{"formula": "monoclinic Fe3CoB4", "sg": "Cm, monoclinic", "xc": "PBEsol", "remark": "doubtful: the cell and its end members may not have kept one structure", "ΔH_mix relative to FeB (Cmcm) and CoB (Cmcm) [meV atom⁻¹]": 14.97}